Compound	Space group	Case	Theory	Remark	Result
B4 Ir4 La1	P4<sub>2</sub>/n, #86	-	r2SCAN meta-GGA	-	electric field gradient V<sub>zz</sub> at Ir -12.2 ×10²¹ V/m²; (V<sub>xx</sub> − V<sub>yy</sub>)/V<sub>zz</sub> at the Ir site 0.63
bilayer with PbI<sub>2</sub> on top of PtTeS	-	-	r²SCAN+rVV10	-	potential step due to the interface dipole -0.223 eV
P2 S8 Zn3	P-4n2, #118	CB electrons	r²SCAN + SOC	-	Seebeck coefficient at 300 K and a carrier concentration of 1e+21 cm⁻³ -33 μV K⁻¹
Ba1 Ga1 Sr2	P4/mmm, #123	-	r2SCAN meta-GGA	-	Sr quadrupolar coupling magnitude 3.93 MHz; highest nuclear quadrupole resonance frequency of strontium 0.656 MHz; electric field gradient V<sub>zz</sub> at Ga -3.22 ×10²¹ V/m²; (V<sub>xx</sub> − V<sub>yy</sub>)/V<sub>zz</sub> at the Ga site 0.00; Ga quadrupolar coupling magnitude 13.3 MHz; highest nuclear quadrupole resonance frequency of gallium 6.65 MHz
F2 Na1 O2 V1	P2<sub>1</sub>, #4	Cl<sub>O</sub> defect, 2a site (0.22, 0.04, 0.56), most favorable growth conditions for the defect	r²SCAN with HSE06 band edges	further charges may be stable	defect formation energy at mid-gap 0.07 eV
MoN on α-Ga2O3(11-20)	-	-	r2SCAN meta-GGA	-	γ<sub>int</sub> 0.18 J m⁻²
Ag1 Rh2 Y5	I4/mcm, #140	-	r2SCAN meta-GGA	-	universal anisotropic index 0.19
Y5Pt2Au2	Cmce	-	r2SCAN meta-GGA	-	electric field gradient V<sub>zz</sub> at Pt -14.6 ×10²¹ V/m²; (V<sub>xx</sub> − V<sub>yy</sub>)/V<sub>zz</sub> at the Pt site 1; electric field gradient V<sub>zz</sub> at Au -16.5 ×10²¹ V/m²; (V<sub>xx</sub> − V<sub>yy</sub>)/V<sub>zz</sub> at the Au site 0.22; Au quadrupolar coupling magnitude 218 MHz; highest nuclear quadrupole resonance frequency of gold 110 MHz
Bi1 Mg3 Pt1	P2<sub>1</sub>/m, #11	-	r2SCAN meta-GGA	-	electric field gradient V<sub>zz</sub> at Pt 23.8 ×10²¹ V/m²; (V<sub>xx</sub> − V<sub>yy</sub>)/V<sub>zz</sub> at the Pt site 0.35
Cd1 Ge1 N2	I-42d, #122	N<sub>i</sub> defect	r²SCAN with HSE06 band edges	further charges may be stable	triple donor level (+3/+2) above E<sub>v</sub> 0.25 eV
Ba2 Mg5 Zn4	C2/m, #12	-	r2SCAN meta-GGA	-	universal anisotropic index 1.3
NbMnNiIr	Pmmm	-	r2SCAN meta-GGA	-	(V<sub>xx</sub> − V<sub>yy</sub>)/V<sub>zz</sub> at the Ni site 0.15